DFT results

## 3C-SiC (F-43m), F on C's site, charge +2, 1 unpaired electron
DFT (PBEsol) results
remark: from a small supercell, whose images affect the defect strongly; rough, as an atom is too loosely held to be harmonic
stretching force constant between F and Si (the nearest Si): -0.5 eV/Å²
stretching force constant between F and Si (the 2nd to 4th nearest Si): -1.6 eV/Å²